DFT results

the sublimation 1/2 Sb2Cl10(s) → Cl5Sb(g) (SMILES [Cl][Sb-]1([Cl])([Cl])([Cl])[Cl+][Sb-]([Cl])([Cl])([Cl])([Cl])[Cl+]1), molecular crystal, space group P21/c, 4 formula units per primitive cell
functional: r²SCAN+rVV10//rev-vdW-DF2
remark: the same calculation in rev-vdW-DF2 missed its lab check on differences between like compounds
energy of sublimation in the static-lattice approximation: 78.2 kJ/mol
enthalpy of sublimation at 298 K: 73.3 kJ/mol

zirconium copper silicide (Zr₂CuSi₄) in Cmcm, No. 63, structure optimized with r2SCAN, axes chosen so that b > a > c
functional: LAK
areal ballistic conductance for transport normal to the (001) plane: 0.357 ×10¹⁵ S/m²
areal ballistic conductance for transport normal to the (100) plane: 0.403 ×10¹⁵ S/m²
areal ballistic conductance for transport normal to the (010) plane: 0.171 ×10¹⁵ S/m²
areal ballistic conductance for transport normal to the (110) plane: 0.402 ×10¹⁵ S/m²
areal ballistic conductance for transport normal to the (101) plane: 0.339 ×10¹⁵ S/m²
areal ballistic conductance for transport normal to the (011) plane: 0.357 ×10¹⁵ S/m²